DFT results

Ru₃IrSi₄ (Im3̄m, #229) | r2SCAN | energy of formation: -0.54 eV/atom
AgPdF₆ (P1̄, #2) | r2SCAN | energy of formation: -1.42 eV/atom